Compound; Space group; System; Theory; Result
SnBaI4; P2/c, no. 13; -; AMSET without the carriers' screening of phonons (r²SCAN's bands fitted to HSE06's, with spin-orbit coupling); "AMSET electron drift mobility at T = 900 K 0.0 cm2/V·s; n-type PF_max at 900 K calculated with AMSET 0.7 μW/(cm K²); n-type Seebeck coefficient S (10¹⁹ cm⁻³, 900 K, AMSET) -555 uV/K; peak dimensionless figure of merit for electron carriers at 900 K with an assumed phonon thermal conductivity κ_ph 0.06; μ_e (AMSET, 900 K, second-best axis) 0.0 cm2/V·s; intrinsic electron–polar-phonon scattering rate at 900 K 2212.3 per ps"
zircon-type VYO4; -; temperature: 900, bands: hse06, carriers: electrons, doping: 19; AMSET without the carriers' screening of phonons (r²SCAN's bands fitted to HSE06's, with spin-orbit coupling); "AMSET electron drift mobility at T = 900 K 2 cm2/V·s; μ_e (AMSET, 900 K, second-best axis) 2 cm2/V·s; ratio of POP to total scattering rate for electrons in the pristine crystal at T = 900 K 100 %; intrinsic electron–polar-phonon scattering rate at 900 K 686.0 per ps; μ_e (n = 10¹⁹ cm⁻³, 900 K, AMSET) 2 cm2/V·s; AMSET n-type conductivity at 900 K for n = 10¹⁹ cm⁻³ 3 S/cm"
ZrBiO4; P-1, no. 2; -; AMSET without the carriers' screening of phonons (r²SCAN's bands fitted to HSE06's, with spin-orbit coupling); "AMSET electron drift mobility at T = 900 K 2 cm2/V·s; n-type PF_max at 900 K calculated with AMSET 1.6 μW/(cm K²); n-type Seebeck coefficient S (10¹⁹ cm⁻³, 900 K, AMSET) -417 uV/K; peak dimensionless figure of merit for electron carriers at 900 K with an assumed phonon thermal conductivity κ_ph 0.14; μ_e (AMSET, 900 K, second-best axis) 2 cm2/V·s; intrinsic electron–polar-phonon scattering rate at 900 K 614.1 per ps"
CsYZnTe3; Cmcm; -; AMSET without the carriers' screening of phonons (r²SCAN's bands fitted to HSE06's, with spin-orbit coupling); "AMSET electron drift mobility at T = 900 K 6 cm2/V·s; n-type PF_max at 900 K calculated with AMSET 5.9 μW/(cm K²); n-type Seebeck coefficient S (10¹⁹ cm⁻³, 900 K, AMSET) -436 uV/K; peak dimensionless figure of merit for electron carriers at 900 K with an assumed phonon thermal conductivity κ_ph 0.43; μ_e (AMSET, 900 K, second-best axis) 2 cm2/V·s; intrinsic electron–polar-phonon scattering rate at 900 K 455.8 per ps"